DFT results

wurtzite ZnO (P63mc), F on O's site next to a vacancy of Zn, charge 0, spin 1/2, about C1 symmetry, nucleus: Zn with 4 O at 1.93 to 2.01 Å, 2.01 Å from the atom with the most spin
functional: hybrid DFT (HSE06)
remark: the isotropic part lacks core polarization
zinc-67 hyperfine interaction along the principal axis of weakest coupling: -13.6 MHz
⁶⁷Zn principal hyperfine coupling constant (intermediate in magnitude): -20.0 MHz
⁶⁷Zn A-tensor principal value (largest by magnitude): -20.8 MHz

InGaZnO4 (P2/m), Li on Zn's site, Ga and Zn ordered in rows, charge 0, spin 1/2, about C1 symmetry, nucleus: Zn with 4 O at 1.97 to 2.03 Å, 2.03 Å from the atom with the most spin
functional: hybrid DFT (HSE06)
remark: the isotropic part lacks core polarization
zinc-67 hyperfine interaction along the principal axis of weakest coupling: -13.0 MHz
⁶⁷Zn principal hyperfine coupling constant (intermediate in magnitude): -13.3 MHz
⁶⁷Zn A-tensor principal value (largest by magnitude): -15.4 MHz